| formula | symmetry | system | method | result |
|---|---|---|---|---|
| cristobalite-like GeSe2 | I-42d | interstitial B | r2SCAN+rVV10 | Bader charge of the B atom (defect charge -3) 0.23 e |
| ordered Mg0.5Zn0.5Se | P-4m2 | point defect B_Mg, ordered alloy | r2SCAN+rVV10 | Bader charge of the B atom (defect charge +1) 0.83 e; Bader charge of the B atom (defect charge -1) 0.07 e |